Calculated properties

non-crystalline SiO2 with F, in reconstructed form, one impact of a neutral 25 eV Kr atom, incident along the normal, aimed at a point 0.1 Å from the highest Si atom, on a line that passes 0.89 Å from F 0.8 Å above the top and 0.10 Å from Si 0.4 Å below the top, slab at 0 K, depths below the host's highest atom, negative above it | r2SCAN molecular dynamics (remark: one trajectory, not a mean; a learned potential made the glass) | projectile depth d(t = 1.3 fs): -4.10 Å | projectile depth d(t = 9.8 fs): -3.45 Å | projectile depth d(t = 18.5 fs): -2.80 Å | projectile depth d(t = 27.7 fs): -2.16 Å | projectile depth d(t = 39.6 fs): -1.50 Å | projectile depth d(t = 50.5 fs): -1.05 Å
W(100) without adsorbates, one impact of a neutral 25 eV He atom, incident along the normal, on a line that passes 1.18 Å from W at the top and 1.79 Å from W at the top, slab at 0 K, depths below the host's highest atom, negative above it | r2SCAN molecular dynamics (remark: one trajectory, not a mean) | projectile depth d(t = 212.7 fs): -2.90 Å
fluorine-terminated silicon (100) in the 2×1 reconstruction (one F at each end of every dimer), one impact of a neutral 25 eV Ne atom, incident along the normal, aimed at a point 0.1 Å from the highest Si atom, on a line that passes 0.59 Å from F 1.5 Å above the top and 0.10 Å from Si at the top, slab at 0 K, depths below the host's highest atom, negative above it | r2SCAN molecular dynamics (remark: one trajectory, not a mean) | projectile depth d(t = 0.8 fs): -4.24 Å | projectile depth d(t = 5.1 fs): -3.59 Å | projectile depth d(t = 9.3 fs): -2.94 Å | projectile depth d(t = 13.4 fs): -2.45 Å | projectile depth d(t = 15.9 fs): -2.28 Å | projectile depth d(t = 23.6 fs): -1.96 Å